Simulation summary

Crystal, Space group, Case, Theory, Remark, Result
MgCdZnS₃(101̄0) surface, P6₃mc, t_film = 10.3 Å, DFT-LDA, -, valence band maximum below the vacuum level 4.24 eV
KNa₂PO₃S, Cm, "substitutional Se on the S site, 1 of 4 replaced", DD-r2SCANH, -, theoretical largest energy gap near the Fermi level 6.997 eV; theoretical electronic gap between occupied and empty levels 6.997 eV
Sc₄C₃, I4̄3d, "substitutional Nb on the Sc site, 1 of 16 replaced", r²SCAN, doubtful, substitution energy E_sub 1.23 eV
Rb2NaScBr6, I4/m, "neutral Br interstitial, 30-atom cell", r2SCAN+rVV10, -, total spin moment ms of the cell 1 μ_B; max. atomic spin moment ms 0.381 μ_B
Zn₂SnSiN₄, Pmn2₁, -, GGA-PBEsol, -, θD from elastic constants 562.0 K
KPtO₆I(112̄0) surface, P312, t_film = 5.2 Å, r2SCAN+D3(BJ)-ATM, -, theoretical energy band gap 1.42 eV
LaCrCl₃F₃, Fmm2, -, GGA-PBEsol, doubtful: the cell and its end members may not have kept one structure, excess enthalpy over a mechanical mixture of Fm3̄m LaCrF₆ and Fm3̄m LaCrCl₆ 5.908 meV per atom
CrAuSe₄, P2/m, "substitutional Ta on the Cr site, 1 of 4 replaced", GGA-PBEsol, "doubtful: the moment doesn't fit the electron count, so bands are partly filled on this k-mesh", "near-Fermi-level density of states (DOS, window half-width ≈ 0.4 eV) 0.342 states/eV per atom; spin polarization near the Fermi level -0.60 %; total spin moment ms of the cell 2.796 μ_B; max. atomic spin moment ms 2.643 μ_B"
Rh3Cu7, C2/m, -, r²SCAN, -, "near-Fermi-level density of states (DOS, window half-width ≈ 0.2 eV) 0.881 states/eV per atom"
BaSr₄Ca₄, I4/mmm, "substitutional La on the Sr site, 1 of 12 replaced", r²SCAN, -, "near-Fermi-level density of states (DOS, window half-width ≈ 0.4 eV) 1.286 states/eV per atom"
Pd₇BiAs₂, Fmmm, "neutral Pd monovacancy (12-fold site), 30-atom simulation cell, with respect to the elemental phases", PET-OMat-S (machine-learned potential), doubtful, defect formation enthalpy ΔHf 0.73 eV
cubic Sc₂O₃, Ia3̄, "substitutional Sn on the Sc site (site 2 of 2), 1 of 16 replaced", WC, -, total spin moment ms of the cell 1 μ_B; max. atomic spin moment ms 0.311 μ_B